When the (221) surface of VNi₁₂CuZn₂ (space group P4/mmm) is calculated with r2SCAN, the adsorption energy of whole N2 in r2SCAN is -0.64 eV.
We ran r2SCAN on the (100) surface of ZrRu3C (space group Pm-3m) and found that its adsorption energy of whole N2 in r2SCAN is -2.13 eV.
We ran r2SCAN on the (001) surface of Nd₇Ni₆In₂Sn (space group Amm2) and found that its adsorption energy of whole N2 in r2SCAN is -1.92 eV.
When the (112̄0) surface of HfRu₃Al₂ (space group P3̄m1) is calculated with r2SCAN, the adsorption energy of whole N2 in r2SCAN is -1.28 eV.
We ran r2SCAN on the (001) surface of La7In3O2 (space group I4/mmm) and found that its adsorption energy of whole N2 in r2SCAN is -1.07 eV.
When the (001) surface of Ba₂Zn (space group I4/mmm) is calculated with r2SCAN, the adsorption energy of whole N2 in r2SCAN is -0.67 eV.
When the (111) surface of FeBe₂ (space group Fd3̄m) is calculated with r2SCAN, the adsorption energy of whole N2 in r2SCAN is -0.60 eV.
When the (101) surface of ScNiSi (space group Pnma) is calculated with r2SCAN, the adsorption energy of whole N2 in r2SCAN is -0.79 eV.
We ran r2SCAN on the (101̄0) surface of Mn₂GaC MAX phase (space group P6₃/mmc) and found that its adsorption energy of whole N2 in r2SCAN is -0.09 eV.
We ran r2SCAN on the (100) surface of MnFe2Al2 (space group Cmmm) and found that its adsorption energy of whole N2 in r2SCAN is -0.33 eV.
We ran r2SCAN on the (100) surface of TiRu₂OsAl₂ (space group Cmmm) and found that its adsorption energy of whole N2 in r2SCAN is -0.86 eV.
When the (100) surface of ScRu₃Al₂ (space group Cmmm) is calculated with r2SCAN, the adsorption energy of whole N2 in r2SCAN is -1.53 eV.
When the (011) surface of YScCoRuGa₂ (space group Pmc2₁) is calculated with r2SCAN, the adsorption energy of whole N2 in r2SCAN is -1.61 eV.
We ran r2SCAN on the (001) surface of Zr₃Ru₁₂AlC₄ (space group P4/mmm) and found that its adsorption energy of whole N2 in r2SCAN is -1.67 eV.
We ran r2SCAN on the (001) surface of ordered YGe₀.₅Si₀.₅ (space group P2₁/m) and found that its adsorption energy of whole N2 in r2SCAN is -0.92 eV.
When the (010) surface of Ba₃InO (space group Imma) is calculated with r2SCAN, the adsorption energy of whole N2 in r2SCAN is -1.10 eV.
When the (101̄) surface of La₆N₅F (space group C2/m) is calculated with r2SCAN, the adsorption energy of whole N2 in r2SCAN is -0.58 eV.
We ran r2SCAN on the (0001) surface of ordered Li₆Mg₀.₂₅Zn₁.₇₅P (space group P3m1) and found that its adsorption energy of whole N2 in r2SCAN is -0.80 eV.